Relaxed structures from a DFT study of an Al vacancy near the interface of Si3N4 on the polar faces of Al0.25Ga0.75N

They can include metastable forms and reference structures, such as a clean host or a free molecule. Learned potentials proposed many of the starting structures, and made any amorphous part.

A periodic cell (Al19Ga55H21N146Si50, charge +1), relaxed in r2SCAN:
291
Lattice="11.4786 0 0 -0.4415 11.4701 0 -0.3003 -0.2072 23.7841" pbc="T T T"
H 7.284 10.361 0.019
N 10.203 1.207 0.482
N 0.043 6.636 0.534
N 9.178 4.411 0.681
N 6.993 1.99 0.792
N 3.832 2.719 0.838
N 0.751 3.525 0.845
N 6.088 5.031 0.756
N 2.127 8.914 0.84
N 10.568 9.697 0.822
N 4.302 11.093 0.78
N 8.305 7.379 0.903
N 5.241 8.053 0.893
N 1.639 0.435 0.958
N 3.095 5.804 0.965
N 7.472 10.439 1.007
Ga 8.746 2.504 1.254
Ga 10.139 7.87 1.32
Al 9.254 10.983 1.324
Ga 6.535 0.287 1.434
Al 0.399 1.693 1.378
Ga 5.688 3.198 1.404
Ga 10.954 4.879 1.408
Ga 7.838 5.583 1.434
Al 4.774 6.281 1.438
Ga 1.784 7.067 1.369
Al 0.841 10.2 1.427
Ga 3.366 0.903 1.463
Ga 2.573 4.086 1.476
Ga 6.989 8.643 1.524
Ga 3.907 9.344 1.499
N 9.236 10.963 3.237
N 0.372 1.761 3.295
N 8.805 2.523 3.26
N 10.977 4.854 3.32
N 10.111 7.857 3.275
N 0.871 10.109 3.335
N 6.522 0.218 3.376
N 3.482 0.965 3.406
N 5.658 3.332 3.358
N 2.578 4.066 3.424
N 7.829 5.561 3.353
N 4.827 6.343 3.352
N 1.744 7.13 3.354
N 6.955 8.625 3.43
N 3.906 9.341 3.419
Ga 7.004 2.027 3.922
Ga 9.204 4.304 3.944
Al 3.049 5.849 3.919
Ga 10.552 9.665 3.924
Ga 1.688 0.468 3.997
Ga 10.115 1.258 3.979
Ga 3.907 2.756 4.019
Ga 0.805 3.519 4.006
Al 6.092 5.073 3.961
Ga -0.026 6.629 3.982
Ga 8.34 7.359 3.963
Al 5.226 8.094 3.999
Al 2.146 8.876 3.991
Ga 7.461 10.445 3.955
Ga 4.341 11.163 4.063
N 6.115 5.068 5.841
N 3.01 5.872 5.835
N 10.126 1.254 5.944
N 6.997 1.978 5.881
N 9.256 4.327 5.888
N -0.018 6.589 5.927
N 8.347 7.382 5.897
N 5.208 8.143 5.873
N 2.179 8.865 5.877
N 10.543 9.67 5.861
N 7.435 10.468 5.899
N 1.699 0.488 5.984
N 3.899 2.748 5.965
N 0.775 3.544 5.971
N 4.369 11.152 6.02
Al 6.574 0.233 6.507
Ga 8.76 2.531 6.495
Ga 5.687 3.285 6.514
Ga 2.583 4.083 6.497
Al 10.981 4.84 6.505
Ga 7.88 5.586 6.486
Ga 4.787 6.341 6.507
Al 1.732 7.122 6.488
Ga 10.122 7.902 6.527
Ga 6.987 8.66 6.491
Al 3.902 9.367 6.503
Ga 9.222 10.924 6.526
Ga 0.84 10.149 6.577
Ga 3.444 0.973 6.709
Ga 0.405 1.739 6.732
N 6.626 0.229 8.4
N 8.698 2.564 8.431
N 2.635 4.069 8.446
N 10.967 4.891 8.39
N 7.842 5.595 8.421
N 1.748 7.106 8.38
N 6.954 8.641 8.437
N 3.945 9.308 8.386
N 5.677 3.357 8.46
N 4.848 6.338 8.467
N 10.095 7.947 8.468
N 0.815 10.006 8.467
N 9.224 10.922 8.475
N 3.631 1.066 8.674
N 0.299 1.846 8.747
Ga 9.954 1.259 9.041
Al 3.959 2.87 9.038
Ga 0.851 3.682 9.047
Ga 9.201 4.35 9.014
Al 6.138 5.077 9.043
Ga -0.033 6.675 9.018
Ga 8.323 7.387 9.01
Al 5.243 8.098 9.025
Ga 4.431 11.083 8.957
Ga 6.953 2.027 9.081
Ga 3.05 5.856 9.085
Ga 2.178 8.887 9.116
Ga 7.462 10.405 9.074
Ga 10.586 9.74 9.192
Al 0.402 1.71 10.741
Ga 3.408 0.93 10.783
N 9.204 4.322 10.94
N 6.139 5.02 10.936
N -0.006 6.662 10.946
N 8.351 7.397 10.923
N 5.221 8.101 10.918
N 4.294 11.018 10.923
N 10.068 1.292 11.031
N 3.916 2.806 10.955
N 2.983 5.85 11.04
N 7.445 10.42 11.032
N 7.04 1.988 11.057
N 0.845 3.534 11.07
N 2.189 8.825 11.097
N 10.574 9.774 11.223
Ga 10.977 4.874 11.501
Ga 4.801 6.287 11.549
Ga 6.463 0.173 11.562
N 1.669 0.545 11.575
Al 8.803 2.585 11.564
Ga 7.869 5.632 11.57
Ga 10.103 7.912 11.594
Ga 6.993 8.614 11.564
Al 3.941 9.283 11.606
Ga 5.681 3.243 11.65
Al 1.683 7.074 11.668
Ga 2.614 4.049 11.75
Ga 9.139 11.038 11.753
Ga 0.93 10.063 11.929
H 1.815 0.909 12.525
N 6.087 -0.094 13.382
N 8.959 2.943 13.373
N 10.795 5.202 13.436
N 8.077 5.779 13.492
N 4.986 6.146 13.458
N 9.999 7.817 13.493
N 6.984 8.292 13.455
H 4.072 1.351 13.563
N 1.409 7.126 13.551
N 4.054 8.707 13.569
N 5.627 3.247 13.684
N 2.983 4.267 13.659
N 9.009 -0.005 13.798
H -0.019 4.528 13.843
N 1.554 9.789 13.849
H 6.594 3.465 13.934
Si 9.15 4.566 13.917
Si 8.398 7.423 14.007
Si 5.488 7.65 14.048
H 4.246 9.646 13.958
Si -0.212 6.833 14.11
Si 4.614 4.662 14.199
Si 5.382 1.26 14.3
H 0.467 2.622 14.322
Si 2.39 8.322 14.325
H 9.296 10.962 14.35
Si 8.787 1.718 14.542
Si 6.926 11.178 14.472
N 0.549 3.386 14.982
N 7.182 1.372 15.052
Si 2.169 3.915 15.121
Si 0.878 10.576 15.129
N 1.488 0.801 15.311
N 9.198 4.323 15.588
N 10.656 10.621 15.551
N 10.072 1.83 15.741
N 3.331 2.736 15.717
N 8.467 7.862 15.716
N 4.619 0.41 15.794
N 5.689 7.653 15.761
N 6.574 10.176 15.792
N 4.711 4.823 15.94
N -0.381 6.789 15.866
Si 10.599 3.449 16.015
N 2.807 8.04 16.021
Si -0.142 0.788 16.133
Si 2.995 1.149 16.123
H 9.038 5.117 16.194
N 1.949 5.257 16.242
Si 7.037 8.59 16.301
Si 4.541 3.332 16.825
Si 9.807 7.583 16.752
Si 4.375 7.914 16.764
N 1.291 10.045 16.772
Si 5.255 10.857 16.787
H 6.379 2.007 16.876
Si 0.491 5.747 17.005
Si 3.448 5.385 17.052
Si -0.368 10.194 17.174
N 4.24 9.556 17.402
N 11.073 4.195 17.457
Si 2.505 9.16 17.469
N 5.676 2.322 17.553
H 6.813 6.041 17.687
N 2.544 1.354 17.764
N 10.307 8.905 17.808
N -0.163 0.316 17.861
N 9.402 6.426 17.941
N 6.85 0.11 18.036
N 3.488 3.987 18.038
N 4.056 6.686 17.957
N 7.084 8.762 18.014
H 1.983 0.621 18.173
N 0.608 6.735 18.443
H 8.723 2.135 18.538
Si 7.929 5.985 18.645
Si 7.369 10.352 18.744
Si 2.66 2.719 18.784
Si 10.058 3.877 18.902
Si 5.906 1.263 19.007
N 9.636 2.199 18.981
N 8.354 4.421 19.191
Si 10.568 6.503 19.228
N 2.102 8.838 19.197
Si 10.351 0.68 19.288
N 8.975 10.663 19.369
Si 10.107 9.287 19.509
Si 6.502 8.118 19.578
Si 4.275 6.269 19.682
N 4.973 -0.079 19.81
N 1.301 3.018 19.829
Si 1.605 7.255 19.799
N 3.821 2.284 19.949
N 10.933 4.965 19.927
N 5.422 4.893 20.008
N 2.565 5.846 20.129
N 7.499 6.852 20.102
N 4.892 7.914 20.129
N 6.398 2.471 20.213
N 9.899 7.759 20.177
N 6.637 9.745 20.181
Si 7.112 4.037 20.292
N 2.137 0.313 20.357
Si 1.714 10.056 20.442
Si 1.126 4.643 20.474
N -0.031 9.881 20.463
Si 3.77 0.732 20.648
Si 4.89 3.361 20.601
Si 4.78 9.728 20.667
Si 1.122 1.587 20.913
N 10.983 0.928 21.003
H -0.392 10.696 20.977
Si 8.693 7.362 21.328
N 0.705 7.357 21.412
H 0.169 8.225 21.375
N 3.133 9.873 21.537
Si 7.26 10.086 21.78
N 8.367 0.276 22.024
N 7.347 4.311 22.03
N 0.776 4.821 22.187
N 9.548 6.018 22.213
N 8.206 8.737 22.177
N 4.068 0.941 22.325
N 4.501 3.641 22.257
N 5.527 10.144 22.268
H 7.564 0.819 22.366
Si 9.805 1.252 22.386
N 1.662 2.285 22.402
N 10.109 3.031 22.381
H 5.467 6.132 22.378
Si -0.163 6.236 22.504
Si 8.957 4.397 22.691
Si 5.763 4.745 22.789
Si 4.048 10.831 22.816
Si 3.42 2.408 22.902
Si 0.366 3.344 22.905
H 1.9 8.698 23.602
H 10.224 9.475 23.582
H 7.948 7.336 23.676
H 4.967 7.915 23.657

A periodic cell (Al19Ga55H21N146Si50, charge +1), relaxed in r2SCAN:
291
Lattice="11.4786 0 0 -0.4415 11.4701 0 -0.3003 -0.2072 23.7841" pbc="T T T"
H 7.25 10.308 0.022
N 10.194 1.206 0.479
N 0.043 6.627 0.534
N 9.174 4.408 0.687
N 6.993 1.984 0.786
N 3.83 2.712 0.836
N 0.748 3.517 0.84
N 6.091 5.027 0.762
N 2.125 8.903 0.829
N 10.558 9.688 0.819
N 4.299 11.086 0.776
N 1.629 0.424 0.934
N 3.105 5.798 0.947
N 8.298 7.373 0.913
N 5.248 8.045 0.906
N 7.46 10.422 1.004
Ga 8.743 2.498 1.248
Ga 10.138 7.856 1.305
Al 9.239 10.981 1.3
Ga 6.53 0.282 1.418
Ga 3.348 0.894 1.445
Al 0.402 1.678 1.365
Ga 5.686 3.191 1.392
Ga 10.955 4.867 1.402
Ga 7.834 5.577 1.442
Al 4.768 6.271 1.438
Ga 1.796 7.05 1.351
Al 0.842 10.197 1.404
Ga 2.573 4.091 1.457
Ga 6.988 8.633 1.548
Ga 3.903 9.333 1.483
N 9.214 10.969 3.218
N 0.362 1.752 3.292
N 8.793 2.519 3.267
N 5.66 3.329 3.35
N 10.974 4.84 3.319
N 1.745 7.114 3.346
N 10.107 7.843 3.269
N 0.865 10.088 3.32
N 6.517 0.215 3.365
N 3.472 0.952 3.395
N 2.567 4.053 3.407
N 7.83 5.563 3.374
N 4.833 6.336 3.361
N 3.902 9.324 3.408
N 6.958 8.619 3.465
Ga 6.99 2.02 3.924
Ga 9.204 4.295 3.939
Al 3.051 5.828 3.895
Ga 10.531 9.668 3.86
Ga 1.676 0.449 3.967
Ga 10.107 1.257 3.971
Ga 3.901 2.751 3.983
Ga 0.807 3.505 3.998
Al 6.088 5.062 3.963
Ga -0.017 6.614 3.957
Ga 8.35 7.356 3.976
Al 5.215 8.085 4.004
Al 2.144 8.855 3.968
Ga 7.448 10.455 3.956
Ga 4.336 11.149 4.034
N 3.025 5.839 5.82
N 10.492 9.69 5.785
N 10.111 1.258 5.948
N 6.976 1.968 5.897
N 3.893 2.746 5.912
N 9.254 4.323 5.894
N 6.118 5.055 5.853
N -0.004 6.574 5.91
N 5.192 8.143 5.893
N 2.167 8.841 5.868
N 7.412 10.481 5.917
N 1.668 0.438 5.98
N 0.774 3.528 5.979
N 8.374 7.393 5.957
N 4.363 11.128 5.975
Al 6.523 0.229 6.533
Ga 8.74 2.527 6.491
Ga 5.652 3.264 6.527
Ga 2.594 4.052 6.499
Al 10.983 4.833 6.492
Ga 7.881 5.574 6.464
Ga 4.786 6.329 6.501
Al 1.76 7.079 6.468
Ga 10.184 7.929 6.466
Ga 6.973 8.675 6.467
Al 3.876 9.384 6.506
Ga 0.782 10.092 6.469
Ga 9.2 10.935 6.513
Ga 3.449 0.964 6.639
Ga 0.403 1.721 6.724
N 10.745 8.286 8.348
N 0.452 9.453 8.327
N 6.527 0.228 8.443
N 8.665 2.592 8.434
N 10.96 4.918 8.387
N 7.833 5.584 8.415
N 1.85 7.006 8.361
N 6.907 8.682 8.431
N 3.858 9.353 8.412
N 3.523 1.047 8.513
N 5.617 3.329 8.487
N 2.643 4.017 8.46
N 4.875 6.345 8.47
N 9.155 10.98 8.483
N 0.281 1.832 8.76
Ga 0.854 3.672 9.04
Ga 9.21 4.356 9.025
Al 6.101 5.035 9.044
Ga 0.091 6.647 9.02
Al 5.163 8.13 9.021
Ga 9.927 1.32 9.063
Ga 6.918 2.025 9.086
Al 3.886 2.728 9.088
Ga 3.103 5.779 9.091
Ga 8.022 7.327 9.073
Ga 2.138 8.77 9.107
Ga 7.389 10.46 9.095
Ga 4.24 11.181 9.061
Ga 10.457 9.959 9.386
Al 0.443 1.715 10.762
N 9.215 4.335 10.943
N 6.157 5.037 10.935
N 0.005 6.669 10.938
N 8.375 7.424 10.895
N 5.217 8.123 10.912
N 3.922 2.79 11.016
N 2.996 5.862 11.037
N 4.248 11.069 11.026
N 10.084 1.306 11.05
N 7.052 2 11.064
N 0.855 3.549 11.062
N 2.164 8.843 11.084
N 7.451 10.437 11.052
N 10.562 9.824 11.306
Ga 10.992 4.875 11.513
Ga 6.473 0.187 11.587
Al 8.811 2.599 11.578
Ga 5.699 3.265 11.647
Ga 7.884 5.628 11.591
Ga 4.805 6.296 11.564
Ga 10.134 7.92 11.598
Ga 6.981 8.644 11.585
Al 3.928 9.291 11.625
Ga 3.562 1.019 11.706
Al 1.695 7.076 11.685
N 1.637 0.584 11.772
Ga 2.614 4.076 11.777
Ga 9.11 11.092 11.845
Ga 0.953 10.079 12.002
H 1.445 0.877 12.742
N 6.103 -0.049 13.404
H 4.02 1.242 13.36
N 8.964 2.953 13.382
N 10.809 5.206 13.439
N 6.99 8.278 13.444
N 8.098 5.785 13.488
N 5.015 6.121 13.454
N 1.409 7.139 13.549
N 10.008 7.824 13.482
N 2.957 4.278 13.647
N 4.058 8.69 13.567
N 5.593 3.183 13.705
N 9.024 0.009 13.821
H -0.003 4.535 13.857
Si 9.166 4.573 13.928
N 1.576 9.79 13.872
H 6.555 3.413 13.97
Si 8.41 7.428 14.011
H 4.258 9.623 13.969
Si -0.202 6.84 14.118
Si 5.495 7.623 14.053
Si 4.565 4.659 14.202
H 0.457 2.62 14.327
Si 2.399 8.312 14.349
Si 5.493 1.307 14.36
H 9.309 10.981 14.388
Si 6.94 11.2 14.496
Si 8.795 1.747 14.575
N 0.55 3.386 14.982
N 7.209 1.397 15.103
Si 2.179 3.902 15.111
Si 0.888 10.579 15.149
N 1.491 0.805 15.309
N 9.205 4.325 15.593
N 10.663 10.625 15.555
N 3.36 2.722 15.687
N 8.472 7.869 15.711
N 4.624 0.426 15.752
N 10.084 1.835 15.754
N 5.693 7.657 15.76
N 6.586 10.18 15.79
N 4.7 4.825 15.934
N -0.382 6.795 15.865
Si 10.612 3.454 16.026
N 2.805 8.035 16.029
Si -0.132 0.793 16.146
Si 3.002 1.162 16.123
H 9.038 5.11 16.21
N 1.945 5.249 16.236
Si 7.039 8.595 16.303
Si 4.529 3.329 16.825
Si 9.808 7.586 16.756
Si 4.377 7.919 16.765
N 1.295 10.048 16.782
Si 5.257 10.861 16.778
H 6.399 2.039 16.9
Si 0.5 5.748 17.007
Si 3.441 5.385 17.051
Si -0.366 10.197 17.184
N 4.247 9.565 17.396
N 11.076 4.202 17.462
Si 2.515 9.163 17.474
N 5.68 2.343 17.563
H 6.813 6.042 17.687
N 2.557 1.35 17.763
N 10.305 8.908 17.809
N -0.16 0.319 17.865
N 9.399 6.427 17.939
N 6.846 0.117 18.03
N 3.482 3.99 18.038
N 4.059 6.687 17.955
N 7.086 8.764 18.012
H 2.048 0.598 18.202
N 0.607 6.74 18.441
H 8.713 2.141 18.558
Si 7.926 5.987 18.648
Si 7.365 10.358 18.741
Si 2.66 2.722 18.782
Si 10.057 3.881 18.909
Si 5.902 1.272 19.006
N 9.637 2.203 18.978
N 8.352 4.423 19.194
Si 10.567 6.505 19.227
N 2.104 8.841 19.198
Si 10.35 0.683 19.29
N 8.973 10.667 19.366
Si 10.103 9.289 19.514
Si 6.499 8.12 19.578
Si 4.275 6.269 19.681
N 4.971 -0.075 19.808
N 1.295 3.018 19.821
Si 1.605 7.258 19.799
N 10.93 4.97 19.929
N 3.815 2.288 19.954
N 5.422 4.895 20.014
N 2.564 5.849 20.128
N 7.496 6.855 20.102
N 4.89 7.917 20.127
N 6.397 2.471 20.222
N 9.897 7.76 20.176
N 6.636 9.749 20.178
Si 7.107 4.039 20.294
N 2.136 0.313 20.358
Si 1.714 10.057 20.445
Si 1.125 4.644 20.471
N -0.033 9.883 20.462
Si 3.769 0.734 20.648
Si 4.889 3.361 20.604
Si 4.777 9.731 20.662
Si 1.123 1.59 20.91
N 10.982 0.931 21.002
H -0.391 10.7 20.975
Si 8.69 7.364 21.328
N 0.704 7.36 21.414
H 0.164 8.225 21.375
N 3.132 9.873 21.537
Si 7.257 10.089 21.778
N 8.365 0.278 22.021
N 7.345 4.315 22.033
N 0.773 4.821 22.183
N 9.544 6.022 22.218
N 8.203 8.74 22.178
N 4.067 0.941 22.325
N 4.502 3.641 22.261
N 5.526 10.144 22.266
H 7.561 0.822 22.357
Si 9.802 1.256 22.38
N 1.664 2.291 22.395
N 10.103 3.033 22.381
H 5.465 6.136 22.387
Si -0.165 6.233 22.498
Si 8.954 4.399 22.692
Si 5.76 4.746 22.791
Si 4.044 10.829 22.812
Si 3.418 2.409 22.899
Si 0.367 3.343 22.899
H 1.901 8.685 23.591
H 10.212 9.465 23.578
H 7.928 7.331 23.687
H 4.988 7.903 23.669

A periodic cell (Al19Ga55H21N146Si50, charge +1), relaxed in r2SCAN:
291
Lattice="11.4786 0 0 -0.4415 11.4701 0 -0.3003 -0.2072 23.7841" pbc="T T T"
H 7.289 10.341 0.01
N 10.191 1.208 0.474
N 0.036 6.636 0.529
N 9.169 4.412 0.676
N 6.081 5.034 0.748
N 6.987 1.991 0.783
N 3.824 2.722 0.826
N 0.741 3.527 0.833
N 2.117 8.912 0.824
N 10.556 9.696 0.814
N 4.296 11.091 0.768
N 1.627 0.434 0.947
N 8.295 7.38 0.901
N 5.237 8.051 0.887
N 3.088 5.809 0.956
N 7.466 10.435 0.999
Ga 8.741 2.505 1.25
Ga 10.13 7.869 1.316
Al 9.245 10.983 1.32
Ga 6.531 0.284 1.417
Ga 3.356 0.902 1.442
Al 0.388 1.694 1.364
Ga 5.681 3.201 1.389
Ga 10.946 4.879 1.402
Ga 7.829 5.583 1.431
Al 4.768 6.282 1.436
Ga 1.774 7.069 1.365
Al 0.831 10.197 1.411
Ga 2.561 4.091 1.458
Ga 6.981 8.643 1.528
Ga 3.897 9.339 1.48
N 9.225 10.964 3.235
N 0.356 1.767 3.278
N 8.791 2.523 3.258
N 5.657 3.334 3.342
N 10.966 4.854 3.315
N 10.099 7.858 3.272
N 0.86 10.101 3.318
N 6.52 0.221 3.358
N 3.474 0.965 3.385
N 2.564 4.072 3.404
N 7.818 5.563 3.352
N 4.817 6.342 3.352
N 1.734 7.13 3.35
N 6.944 8.628 3.434
N 3.895 9.333 3.398
Ga 6.99 2.025 3.926
Ga 9.194 4.304 3.941
Al 3.037 5.849 3.918
Ga 10.542 9.665 3.919
Ga 1.671 0.466 3.957
Ga 10.105 1.26 3.975
Ga 3.899 2.766 3.976
Ga 0.796 3.52 3.998
Al 6.082 5.071 3.963
Ga -0.036 6.63 3.977
Ga 8.329 7.36 3.963
Al 5.213 8.095 4
Al 2.139 8.876 3.983
Ga 7.449 10.45 3.96
Ga 4.339 11.153 4.024
N 6.102 5.063 5.846
N 2.998 5.87 5.836
N 1.682 0.486 5.934
N 10.118 1.257 5.941
N 6.977 1.975 5.891
N 3.891 2.771 5.907
N 9.244 4.325 5.886
N -0.028 6.59 5.923
N 8.335 7.383 5.897
N 5.192 8.147 5.878
N 2.174 8.869 5.873
N 10.531 9.674 5.857
N 7.418 10.476 5.908
N 0.769 3.545 5.966
N 4.369 11.138 5.963
Al 6.539 0.229 6.526
Ga 8.747 2.528 6.494
Ga 5.66 3.279 6.528
Ga 2.58 4.077 6.502
Al 10.971 4.84 6.499
Ga 7.868 5.584 6.485
Ga 4.775 6.343 6.507
Al 1.723 7.125 6.484
Ga 10.112 7.904 6.522
Ga 6.974 8.663 6.49
Al 3.892 9.382 6.514
Ga 9.209 10.929 6.525
Ga 3.454 0.975 6.575
Ga 0.835 10.156 6.56
Ga 0.407 1.737 6.72
N 6.552 0.225 8.434
N 8.688 2.56 8.431
N 10.954 4.893 8.385
N 7.823 5.591 8.421
N 1.739 7.109 8.377
N 6.942 8.643 8.436
N 3.929 9.346 8.41
N 3.632 1.084 8.452
N 5.627 3.337 8.486
N 2.629 4.056 8.46
N 4.836 6.349 8.468
N 10.088 7.953 8.465
N 0.809 10.018 8.454
N 9.2 10.93 8.476
N 0.308 1.842 8.743
Ga 9.96 1.265 9.045
Ga 0.837 3.684 9.041
Ga 9.188 4.349 9.01
Al 6.113 5.07 9.038
Ga -0.043 6.677 9.012
Ga 8.311 7.388 9.003
Al 5.226 8.118 9.025
Ga 6.938 2.023 9.078
Al 3.896 2.793 9.092
Ga 3.042 5.852 9.078
Ga 2.165 8.893 9.116
Ga 7.427 10.414 9.069
Ga 4.291 11.152 9.05
Ga 10.574 9.749 9.185
Al 0.449 1.7 10.742
N 9.205 4.323 10.936
N 6.139 5.027 10.934
N -0.01 6.664 10.94
N 8.349 7.398 10.916
N 5.214 8.114 10.918
N 10.095 1.294 11.031
N 3.912 2.784 11.011
N 2.981 5.863 11.032
N 7.45 10.418 11.031
N 4.251 11.07 11.01
N 7.053 1.992 11.057
N 0.848 3.539 11.063
N 2.183 8.835 11.098
N 10.577 9.776 11.216
Ga 10.977 4.874 11.497
Ga 4.796 6.295 11.547
Ga 6.491 0.171 11.565
Al 8.821 2.584 11.561
Ga 5.702 3.26 11.627
Ga 7.875 5.635 11.566
Ga 10.101 7.913 11.588
Ga 6.991 8.612 11.562
Al 3.933 9.284 11.623
Ga 3.562 1.007 11.703
Al 1.677 7.081 11.666
Ga 9.149 11.041 11.744
N 1.642 0.573 11.755
Ga 2.602 4.078 11.753
Ga 0.927 10.062 11.945
H 1.442 0.862 12.724
N 6.103 -0.065 13.384
H 4.025 1.238 13.352
N 8.961 2.941 13.371
N 10.793 5.201 13.431
N 5.002 6.118 13.45
N 6.98 8.283 13.449
N 8.078 5.774 13.487
N 1.405 7.121 13.546
N 9.997 7.819 13.487
N 2.964 4.269 13.647
N 4.053 8.686 13.572
N 5.594 3.173 13.702
N 9.023 -0.003 13.793
H -0.018 4.53 13.839
Si 9.151 4.564 13.914
N 1.56 9.777 13.857
H 6.561 3.401 13.955
Si 8.398 7.419 14.001
Si 5.491 7.625 14.044
H 4.251 9.618 13.974
Si -0.214 6.833 14.105
Si 4.582 4.652 14.198
Si 5.511 1.295 14.338
H 0.454 2.628 14.313
Si 2.388 8.308 14.332
H 9.31 10.964 14.347
Si 8.801 1.72 14.546
Si 6.948 11.174 14.468
N 0.543 3.386 14.979
N 7.211 1.375 15.083
Si 2.164 3.911 15.111
Si 0.88 10.568 15.131
N 1.488 0.797 15.295
N 10.658 10.62 15.548
N 9.195 4.319 15.585
N 4.623 0.434 15.736
N 10.079 1.829 15.742
N 3.338 2.732 15.688
N 8.465 7.858 15.709
N 5.686 7.647 15.756
N 6.582 10.173 15.78
N 4.704 4.82 15.932
N -0.385 6.789 15.86
Si 10.598 3.45 16.015
N 2.799 8.031 16.024
Si -0.137 0.787 16.131
Si 2.995 1.157 16.103
H 9.032 5.113 16.191
N 1.944 5.252 16.235
Si 7.033 8.586 16.291
Si 9.803 7.581 16.746
Si 4.528 3.328 16.816
Si 4.372 7.918 16.756
N 1.29 10.048 16.773
Si 5.258 10.863 16.759
H 6.395 2.032 16.887
Si 3.443 5.386 17.045
Si 0.49 5.748 16.999
Si -0.37 10.194 17.173
N 4.239 9.569 17.379
N 11.07 4.197 17.454
Si 2.506 9.161 17.461
N 5.673 2.333 17.55
N 2.557 1.347 17.748
H 6.81 6.04 17.681
N 10.303 8.904 17.802
N -0.162 0.317 17.856
N 9.398 6.427 17.936
N 6.841 0.114 18.02
N 3.48 3.987 18.029
N 4.057 6.686 17.95
N 7.078 8.761 18.005
H 2.03 0.599 18.173
N 0.604 6.736 18.438
H 8.716 2.137 18.536
Si 7.924 5.986 18.64
Si 7.361 10.355 18.73
Si 2.656 2.716 18.772
Si 10.054 3.879 18.898
Si 5.898 1.266 18.997
N 9.632 2.201 18.973
N 8.35 4.422 19.187
Si 10.564 6.505 19.223
N 2.102 8.839 19.19
Si 10.347 0.681 19.279
N 8.969 10.665 19.356
Si 10.1 9.288 19.502
Si 6.497 8.12 19.57
Si 4.272 6.27 19.674
N 4.967 -0.078 19.801
N 1.296 3.017 19.817
Si 1.602 7.257 19.792
N 3.815 2.284 19.942
N 10.93 4.967 19.922
N 5.419 4.894 20.002
N 2.562 5.848 20.123
N 7.494 6.855 20.095
N 4.888 7.917 20.121
N 6.392 2.471 20.209
N 9.895 7.76 20.172
N 6.631 9.75 20.169
N 2.132 0.313 20.348
Si 7.106 4.037 20.285
Si 1.71 10.056 20.434
Si 1.124 4.644 20.464
N -0.036 9.882 20.452
Si 3.765 0.732 20.64
Si 4.884 3.361 20.592
Si 4.775 9.73 20.656
Si 1.116 1.588 20.903
N 10.977 0.929 20.995
H -0.396 10.698 20.967
Si 8.687 7.365 21.322
N 0.701 7.36 21.407
H 0.164 8.226 21.369
N 3.128 9.875 21.528
Si 7.253 10.09 21.768
N 8.36 0.28 22.012
N 7.34 4.314 22.024
N 4.493 3.643 22.248
N 0.771 4.823 22.178
N 9.542 6.02 22.208
N 8.201 8.742 22.168
H 7.554 0.826 22.341
N 4.063 0.943 22.317
N 5.522 10.146 22.257
Si 9.797 1.255 22.376
N 1.656 2.287 22.392
N 10.1 3.033 22.372
H 5.455 6.136 22.369
Si -0.169 6.237 22.496
Si 8.949 4.4 22.685
Si 5.754 4.749 22.779
Si 4.043 10.83 22.805
Si 3.413 2.411 22.89
Si 0.358 3.345 22.893
H 1.888 8.689 23.586
H 10.203 9.473 23.574
H 7.935 7.335 23.675
H 4.971 7.907 23.65
